Computed values

Formula, Symmetry, Case, Method, Result, measured
Co3RuSi8, Cmmm, at p = 4 GPa, DFT (PBE), a-axis lattice constant 7.593 angstrom; b lattice parameter 10.99 angstrom; unit-cell parameter c 3.772 angstrom; D_calc 5.303 g/cm^3; mean distance to the closest neighbouring atom 2.308 angstrom; mean bond length between the Ru site and its 8 nearest neighbours 2.420 angstrom, -
CoAuAg2, Pmm2, FM, DFT (PBEsol), a-axis lattice constant 2.731 angstrom; b lattice parameter 4.660 angstrom; unit-cell parameter c 4.816 angstrom; D_calc 12.78 g/cm^3; mean distance to the closest neighbouring atom 2.723 angstrom, -
alpha-Sn, Fd-3m, at 2 GPa, DFT (PBEsol), a-axis lattice constant 6.445 angstrom; D_calc 5.890 g/cm^3; mean distance to the closest neighbouring atom 2.791 angstrom; shortest Sn–neighbor distance in the first coordination shell 2.791 angstrom; d_max from Sn to its first coordination shell 2.791 angstrom; relative volume change -4.260 %, "Sn (grey, Fd-3m) at ambient pressure: density 5770 kg/m³ (298 K); Sn (α, diamond, Fd-3m) at ambient pressure: a = 6.489 Å (below 13 C)"
HfTi3O8, C2/m, +2% biaxial strain in the (100) plane, DFT (PBEsol), a-axis lattice constant 9.037 angstrom; b lattice parameter 6.149 angstrom; unit-cell parameter c 4.747 angstrom; D_calc 5.667 g/cm^3; mean distance to the closest neighbouring atom 1.976 angstrom; shortest Ti–neighbor distance in the first coordination shell 1.954 angstrom, -
ordered In0.75Al0.25As0.75Sb0.25, R3m, -, DFT (PBEsol), a-axis lattice constant 4.306 angstrom; unit-cell parameter c 42.45 angstrom; D_calc 5.246 g/cm^3; mean distance to the closest neighbouring atom 2.620 angstrom, -
HgZn3S2Se2, Amm2, +2% biaxial strain in the (010) plane, DFT (PBEsol), a-axis lattice constant 4.053 angstrom; b lattice parameter 7.798 angstrom; unit-cell parameter c 11.50 angstrom; D_calc 5.654 g/cm^3; mean distance to the closest neighbouring atom 2.405 angstrom; shortest Se–neighbor distance in the first coordination shell 2.463 angstrom, -
GeBi2Te4, -, two-dimensional (2D) nanosheet, DFT (PBE), a-axis lattice constant 4.336 angstrom; mean distance to the closest neighbouring atom 3.037 angstrom; thickness excluding van der Waals radii 11.33 angstrom; shortest Te–neighbor distance in the first coordination shell 2.856 angstrom; d_max from Te to its first coordination shell 3.330 angstrom, -
B5N2P2As, Cm, -, DFT (PBE), a-axis lattice constant 15.56 angstrom; b lattice parameter 3.012 angstrom; unit-cell parameter c 4.267 angstrom; D_calc 3.778 g/cm^3; mean distance to the closest neighbouring atom 1.731 angstrom; β (conventional cell) 105.8 deg, -